First-principles data

- 1-methoxy-2-methyl-2-propanol adsorbed on bare Cu(111), not dissociated, surface concentration 1.14E14 cm-2: vdW-DF2 (remark: the same calculation in r2SCAN+rVV10 missed its lab check) adsorption energy E_ads (negative = exothermic) -0.57 eV
- clean Mo(110) surface, MoCl5 adsorbed on a full inhibitor layer of C6H6 (bound by C6H6 → C6H5* + ½ H2; 2.6 per nm²), lateral cell area: 1.54 nm²: r2SCAN+rVV10 (remark: the adsorbed precursor is ionized, so this holds only at about one per cell) d(Cl_mol···H_inh), shortest 2.58 Å, vertical distance of the precursor's Mo above the undisturbed layer's highest heavy atom 3.0 Å, Bader net charge of the adsorbate -0.86 e